| compound | space group | system | theory | formation energy E_f [eV] |
|---|---|---|---|---|
| CsPb | I4_1/acd, tetragonal | V_Pb (q = 0), Pb-rich chemical potentials | DFT-r2SCAN | 1.6 |
| Al2SiS | I-42d | neutral Si vacancy, Si-rich | DFT-r2SCAN | 2.2 |
| perovskite SrHfS3 | Pnma, orthorhombic | V_S (q = 0), lattice site 8d, (x, y, z) = (0.2, 0.55, 0.69), μ_S at the S-rich limit | DFT-r2SCAN | 4.1 |
| BaIr2Si2 | P21/c | neutral Ba vacancy, Ba-rich | DFT-r2SCAN | 3.7 |
| CdInPS | R3m, rhombohedral | V_Cd (q = 0), Cd-rich chemical potentials | r²SCAN+rVV10 | 3.5 |
| ordered Hf0.5Ti1.5P | I4mm, tetragonal | V_Ti (q = 0), Wyck. 4b, frac. coords. 0 0.5 0.18, Ti-rich environment | DFT-r2SCAN | 1.1 |
| Sr2CdZnO2Se2 | P3m1, trigonal | V_O (q = 0), Wyckoff 1c, x = 2/3, y = 1/3, z = 0.54, O-rich growth | DFT-r2SCAN | 4.0 |
| perovskite CaMoO3 | - | V_Ca (q = 0), Ca-rich chemical potentials | r²SCAN+U | 5.6 |
| MgNi4O8 | R-3m, rhombohedral | V_Mg (q = 0), Mg-rich chemical potentials | r²SCAN+U | 8.5 |
| Gd2ReO5 | P4/n, tetragonal | V_O (q = 0), 2a position, fractional coordinates 0.25, 0.75, 0, oxygen-rich environment | DFT-r2SCAN | 4.9 |
| n = 2 Ruddlesden–Popper Sr3Ti2O7 | - | V_Sr (q = 0), Wyckoff 4e, x = 0, y = 0, z = 0.18, strontium-rich growth conditions | DFT-r2SCAN | 8.7 |
| BaErAgS3 | C2/m, monoclinic | V_Ag (q = 0), Ag-rich chemical potentials | DFT-r2SCAN | 0.7 |
| Mn3GaC | Pm-3m, cubic | V_Ga (q = 0), Ga-rich chemical potentials | DFT-r2SCAN | 2.1 |
| cubic BaFeO3 | Pm-3m, cubic | V_Fe (q = 0), Fe-rich chemical potentials | r²SCAN+U | 5.5 |
| Ag2MgGaF7 | Imma, orthorhombic | V_Ag (q = 0), 4c site (0.25, 0.25, 0.25), under Ag-rich conditions | DFT-r2SCAN | 1.0 |
| Rb2AgTaS4 | Fddd | neutral Ag vacancy, Ag-rich | r²SCAN+rVV10 | 1.6 |